## a-TiO2 with an OH site density of 4.1 sites/nm², reaction OH* + BuSH → SBu* + H2O (BuSH = butanethiol), 1.46 nm² cell, gas at 10 Pa
transition-state theory on rev-vdW-DF2//r2SCAN+rVV10 results
remark: this method missed its lab check on sticking probabilities; one patch of a glass that a learned potential made
log10 of the net rate per site in s⁻¹ at 150 °C, ignoring competing reactions: 1.3
log10 of the net rate per site in s⁻¹ at 250 °C, ignoring competing reactions: 1.5
log10 of the net rate per site in s⁻¹ at 350 °C, ignoring competing reactions: 1.5
log10 of the net rate per site in s⁻¹ at 450 °C, ignoring competing reactions: 1.5

## polar orthorhombic (Pca21) ZrO2 with Al on 12.5% of the cation sites, Ti on 6.25% of the cation sites and compensating vacancies on 3.12% of the O sites, stress-free, one quasi-random Zr26Al4Ti2O62 cell
HSE06 hybrid DFT results
remark: not checked against measurements; the polar phase is strongly distorted
calculated band gap E_g (counting any defect levels): 4.67 eV

## Ca2Ni3Ge2 in Pmma, no. 51, r2SCAN structure, axes b < c < a
r2SCAN+SOC + Boltzmann transport with a constant mean free path results
remark: not checked against measurements
orbital magnetoresistance with the field perpendicular to the current (three-axis average, field × mean free path = 100 T nm): 2.4 %
orbital magnetoresistance with the field perpendicular to the current (three-axis average, field × mean free path = 1000 T nm): 59 %
orbital LMR at B × MFP = 100 T nm (mean of three axes): 1.0 %
orbital LMR at B × MFP = 1000 T nm (mean of three axes): 14 %

## HCl-modified wurtzite ZnO(10-10) (1.5 molecules/nm² adsorbed on the clean surface), removal of one surface atom as ZnCl2(g), 1.34 nm² cell
RPBE//r2SCAN+rVV10 results
remark: not checked against measurements; an upper bound
lowest-energy removal cost among the sites examined, any ligands taken off the surface: 2.01 eV

## zinc blende SiGe, P_Si-v_Si associate, an ordered alloy, charge 0, spin 1/2, about C1 symmetry, nucleus: Si with 4 Ge at 2.40 to 2.41 Å, 2.4 Å from the atom with the most spin
DD-PBE0 on HSE06 geometries results
remark: the ground state is unsure; the isotropic part lacks core polarization
²⁹Si isotropic hf coupling (A_xx + A_yy + A_zz)/3: -9.48 MHz
A_dip(²⁹Si) (A∥ = A_iso + 2A_dip): -4.35 MHz

## H2S adsorbed on chlorinated α-Al2O3(0001), with 5.1 terminal Cl and 5.1 bridging OH per nm², coverage 0.73 per nm², intact
r2SCAN+rVV10 results
remark: not checked against measurements
E_ad (negative values indicate attraction to the surface): -0.40 eV

## clean W(110), reaction HfCpCl3 → C5H4Cl3Hf* + H* (by C-H scission; HfCpCl3 = trichloro(cyclopentadienyl)hafnium), 1.13 nm² cell
optB88-vdW//r2SCAN+rVV10 results
remark: not checked against measurements
reaction energy from the separated reactants to the adsorbed products: -3.29 eV

## the gas-phase reaction Sn(NiPr2)4 → SnH(NiPr2)3 + iPrN=CMe2
r2SCAN-D4//PBE0-D3(BJ) results
remark: not checked against measurements
ΔH‡_298K for a single step: 217.2 kJ/mol

## O in place of one Si atom in the top plane of the Si-terminated CoSi2(111) surface, O relaxes off the site
BEEF-vdW on rescaled rev-vdW-DF2 geometries results
remark: the same calculation in rev-vdW-DF2 missed its lab check on pure metals; the thin clean slab is slightly more stable with its upper planes slid
E_f(O_Si) referenced to H2O(g) − H2(g) and solid Si: 1.39 eV

## CH3CHC adsorbed on the Si-terminated (112) surface of tetragonal MoSi2
optB88-vdW//rev-vdW-DF2 results
remark: the same calculation in rev-vdW-DF2 missed its lab check; the surface itself rearranges
E_f (vs. CH4(g), H2(g)): 2.52 eV

## cluster of 2 Ru atoms on the bare monoclinic ZrO2(-111) surface, lowest form found, unreacted with the surface
DFT (PBEsol) results
remark: the same calculation in r2SCAN+rVV10 missed its lab check
energy per metal atom referenced to the bulk phase of the metal: 3.50 eV
per-atom atomization energy of the supported cluster, to free atoms and the bare surface: 4.27 eV

## 4H-SiC, Cl_C-v_C associate, on the hexagonal site of C and the hexagonal site of C, net spin 0 μB at charge +1 and 1 μB at charge 0
r2SCAN meta-GGA results
remark: such values missed their lab check
lattice relaxation energy in charge state +1, starting from the relaxed structure of charge state 0: 0.70 eV
Huang–Rhys S of the final charge state +1 after a vertical transition at the geometry of charge state 0: 13
ħΩ (charge +1, +1/0 configuration coordinate): 52 meV
lattice relaxation energy in charge state 0, starting from the relaxed structure of charge state +1: 0.45 eV
Huang–Rhys S of the final charge state 0 after a vertical transition at the geometry of charge state +1: 8.5
ħΩ (charge 0, +1/0 configuration coordinate): 46 meV

## gaseous Sn(NEtMe), name: (ethylmethylamido)tin
ωB97M-V//ωB97X-D3(BJ) results
cation relaxation energy (E_relaxed − E_neutral geometry): -0.21 eV
energy change of the anion on relaxation from the neutral geometry: -0.13 eV

## Si(100)-(2×1) passivated with one H per dimer atom (two per dimer), etch step F2(g) → F (on a further Si) + F (on its neighbour Si), with the surface's Si-Si parted (the first reaction of F2 near the Si-Si dimer bond of (*Si)2(*SiH)SiH; doped with As; As in place of a subsurface Si, two bonds from the site), 1.18 nm² cell
r2SCAN+rVV10 results
change in zero-point energy from the separated reactants to the product: 0.05 eV

## a single Pt adatom on Ni(110)
transition-state theory on RPBE results
remark: the same calculation in r2SCAN+rVV10 missed its lab check on barriers
rate constant k_hop(25 °C) per path, second easiest direction: 9.3e-14 s⁻¹
rate constant k_hop(100 °C) per path, second easiest direction: 1.1e-08 s⁻¹
rate constant k_hop(250 °C) per path, second easiest direction: 0.0071 s⁻¹
rate constant k_hop(400 °C) per path, second easiest direction: 12 s⁻¹

## WSi2 in I4/mmm, no. 139, randomly distributed O interstitials, 5.8 per 100 lattice sites
DFT (PBEsol) results
ρ: 9.65 g/cm3
volume dilatation referred to a perfect lattice of as many sites (uncertain by no less than 0.5 percentage points): 4.4 %